First-principles data

HSE gives orthorhombic Na2Se·5H2O (Cmcm) a calculated Eg^dir of 4.34 eV and a calculated Eg^SOC of 4.27 eV. r2SCAN+rVV10 predicts that tetragonal Ba3Hf2S7 (I4/mmm) has a calculated Eg^dir of 1.32 eV and a calculated Eg^SOC of 1.00 eV. HSE predicts that monoclinic C11H12F3NO2 (P21) has a calculated Eg^dir of 5.40 eV and a calculated Eg^SOC of 5.19 eV. r2SCAN+rVV10 gives triclinic Li2PbRuCl8 (P-1) a calculated Eg^dir of 0.46 eV and a calculated Eg^SOC of 0.30 eV. r²SCAN gives monoclinic Rb2KNpO4 (C2/m) a calculated Eg^dir of 1.25 eV and a calculated Eg^SOC of 1.09 eV. HSE gives monoclinic Na2RhNpSe4 (P2/m) a calculated Eg^dir of 0.86 eV. HSE predicts that rhombohedral BiMg2ScO6 (R3) has a calculated Eg^dir of 3.64 eV, a calculated Eg^SOC of 3.58 eV and a calculated minimum direct band gap with spin-orbit coupling of 3.65 eV. HSE gives monoclinic PaTe2I2 (C2/m) a calculated Eg^dir of 1.15 eV. HSE gives K2BaTa2O7 (I4/mmm) a calculated Eg^dir of 3.93 eV, a calculated Eg^SOC of 3.57 eV and a calculated minimum direct band gap with spin-orbit coupling of 3.85 eV. HSE predicts that triclinic C11H12N2OS (P-1) has a calculated Eg^dir of 4.27 eV and a calculated Eg^SOC of 4.22 eV. HSE predicts that triclinic C7H8O3 (P-1) has a calculated Eg^dir of 4.18 eV and a calculated Eg^SOC of 4.16 eV. GW (G₀W₀@r2SCAN) gives zinc-blende MgS a calculated Eg^dir of 5.55 eV, a quasiparticle weight at the valence band maximum of 0.79 and a CBM quasiparticle weight Z of 0.83.